Be2GeO4 (space group I-42d)
functional: DFT (r2SCAN)
bulk modulus B$_{0}$: 186 GPa